Simulation summary

Calculations on the etch step *IrBr + *Br → IrBr2(g) (the Ir is an adatom, and takes Br from the terrace) on Ir(111) with a terrace Br density of 3.9 per nm² (1.02 nm² surface cell) with r2SCAN+rVV10 yield a net Bader charge on the reacting Br atom at the saddle point of -0.31 e.